{"compound": "intermetallic Y2IrSn6", "space_group": "No. 65", "method": "r²SCAN", "electronic DOS at the Fermi energy [per eV per atom]": 0.39}
{"compound": "intermetallic MgPd14Au", "space_group": "No. 38", "method": "r²SCAN", "saturation magnetization [T]": 0.20, "spin polarization at the Fermi level [%]": -64}
{"compound": "MgFeO3", "space_group": "R-3", "method": "HSE06", "max. abs. magnetic moment per Fe atom (within atomic spheres) [μB]": 3.96, "max. abs. magnetic moment per O atom (within atomic spheres) [μB]": 0.12}
{"compound": "Zr8Mn", "space_group": "I4/mmm", "method": "r²SCAN", "ratio of absorption cross-section to particle volume for a small sphere suspended in water at wavelengths of 400 to 700 nm [μm²/μm³]": 15, "ratio of absorption cross-section to particle volume for a small sphere suspended in water at wavelengths of 700 to 1350 nm [μm²/μm³]": 4.5}
{"compound": "Rb3Pd2O6 (rubidium palladium oxide)", "space_group": "No. 148", "method": "r²SCAN", "average QTAIM charge of Rb [e]": 0.87, "average QTAIM charge of Pd [e]": 1.49, "average QTAIM charge of O [e]": -0.93}
{"compound": "Ba2BiOsO6 (barium bismuth osmium oxide)", "space_group": "No. 148", "method": "r²SCAN", "volume [Å³ per atom]": 15.4}
{"compound": "KNaNpSe3 (potassium sodium neptunium selenide)", "space_group": "No. 11", "method": "r2SCAN+rVV10", "mean Bader basin volume V_Bader of K [Å³]": 20.7, "mean Bader basin volume V_Bader of Na [Å³]": 10.1, "mean Bader basin volume V_Bader of Np [Å³]": 20.8, "mean Bader basin volume V_Bader of Se [Å³]": 38.9}
{"compound": "CeAsTe", "space_group": "I4/mmm", "method": "r2SCAN+rVV10", "smallest arsenic–arsenic separation d_min [Å]": 2.97, "nearest-neighbour Ce–As distance [Å]": 3.07, "nearest-neighbour Ce–Te distance [Å]": 3.18}
{"compound": "intermetallic NbFeCoIn", "space_group": "No. 216", "method": "r²SCAN", "ħω_p [eV]": 3.38, "root-mean-square Fermi velocity [×10⁵ m/s]": 3.85, "bulk resistivity × electron mean free path [×10⁻¹⁶ Ω m²]": 18.4}
{"compound": "Ba2YMoO6 (barium yttrium molybdenum oxide)", "space_group": "No. 12", "method": "r2SCAN+U shifted to the HSE06 gap", "calculated excess of the optical onset over the energy gap [eV]": 1.85, "lowest photon energy with direct absorption coefficient α_dir ≥ 10 μm⁻¹ [eV]": 3.13, "α at 589 nm (direct transitions only) [per μm]": 0.28, "limiting efficiency of a 0.5-micrometre-thick solar cell based on the direct absorption spectrum [%]": 8.2}
{"compound": "TmAgTe2", "space_group": "P-421m", "method": "r2SCAN+rVV10", "bulk modulus B [GPa]": 51}
{"compound": "La2SbN", "space_group": "P4/nmm", "method": "r2SCAN+rVV10", "average QTAIM charge of La [e]": 1.71, "average QTAIM charge of Sb [e]": -1.68, "average QTAIM charge of N [e]": -1.75}